Computed values

PtPdGeSi (space group Pmc21), (010) surface, 18.5 Å film by GGA-PBE -> density of states within about 0.2 eV of the Fermi energy 0.403 states/eV per atom
MgZn2O3 (space group P63mc), Ga substituting for Zn (site 2 of 2), 1 in 12 by GGA-PBE -> a 3.302 angstrom, c-axis lattice parameter 15.76 angstrom, average of the 4 shortest interatomic distances from the doping site 1.915 angstrom, relative change in mean atomic volume 0.638 %
YInAl10N12 (space group P-1) by GGA-PBE (remark: doubtful) -> hole conductivity effective mass (directional harmonic mean) 0.868 m_e
Sc$_2$VN$_3$, (10-10)-oriented film, roughly 8 Å in thickness, a {211} face of the cubic parent, outermost scandium substituted with indium by HSE06+D3(BJ)-ATM -> calculated VBM–CBM gap 0.00 eV
NiZnSn8 (space group C222), (100) surface, 12.9 Å film by GGA-PBEsol -> calculated VBM–CBM gap 0.00 eV
lautite (CuAsS) (space group Pnma, No. 62), (010) slab, film 5.6 angstroms in thickness by r²SCAN -> calculated VBM–CBM gap 1.12 eV
α-Zr, neutral Zr self-interstitial, 36 atoms per supercell by GGA-PBE -> density of states within about 0.4 eV of the Fermi energy 1.071 states/eV per atom
Te, (10-11) film, about 15 Å thick, with Se for the outermost Te by GGA-PBE -> work function φ 5.56 eV
Fe$_2$NiSe$_3$ (space group P2$_1$/m, No. 11) by DFT-LDA -> magnetic moment 0.00 μB/atom
Fe$_3$Ni$_2$ (space group R-3m, No. 166), (0001) slab, film 12.3 angstroms in thickness by GGA-PBE -> density of states within about 0.2 eV of the Fermi energy 1.306 states/eV per atom, spin polarization near the Fermi level -74.82 %, maximum atom-resolved spin moment 2.999 μ_B
InP (space group I-4m2), neutral In vacancy, under +2% of biaxial strain in the (001) plane, 32-atom cell by GGA-PBEsol -> average nearest-neighbor outward relaxation at the defect site -0.298 angstrom, greatest distance moved by any host atom 0.300 angstrom
AgInAsI (space group R3m), (11-20) surface, 8.6 Å film by DFT-LDA -> ⟨d$_{NN}$⟩ 2.571 angstrom, geometric slab thickness excluding atomic radii 7.169 angstrom, shortest interatomic distance 2.469 angstrom